Rb2Mg5As4 (Cmcm) by r2SCAN+rVV10 => conduction-band effective mass along b 0.14 m_0, conduction-band effective mass along c 0.16 m_0, electron effective mass along a 0.17 m_0
Y2CoNi3P4 (P-4m2) by r2SCAN meta-GGA => mean atoms-in-molecules (AIM) basin volume for Y 13.9 Å³, mean atoms-in-molecules (AIM) basin volume for Co 12.1 Å³, mean atoms-in-molecules (AIM) basin volume for Ni 11.9 Å³, mean atoms-in-molecules (AIM) basin volume for P 16.5 Å³
Ca3YMg4 (P4/mmm) by r2SCAN meta-GGA => net magnetic moment μ 0.05 μB/atom
CdRhTeO6 (P-31c) by r2SCAN meta-GGA => saturation magnetisation μ_0M_s 0.10 T
CuZnCoF6 (C2/c) by r2SCAN+U => principal EFG component V_zz at the Cu site -24.4 ×10²¹ V/m², η of the EFG at Cu 0.23, modulus of the copper nuclear quadrupole coupling e²Qq/h 130 MHz, highest Cu NQR frequency 65.4 MHz, principal EFG component V_zz at the Zn site -5.98 ×10²¹ V/m², η of the EFG at Zn 0.33
BaPd5Al2 (Immm) by r2SCAN meta-GGA => average interband contribution to Im(ε) in the 800–2500 nm range 29
Zr6NbAl5 (P2/m) by r2SCAN meta-GGA => optical absorption per unit volume of a small spherical particle in water between 400 and 700 nm 13 μm²/μm³, optical absorption per unit volume of a small spherical particle in water between 700 and 1350 nm 4.0 μm²/μm³
LaZnGa (P63/mmc) by r2SCAN meta-GGA => DOS at E_F 0.39 per eV per atom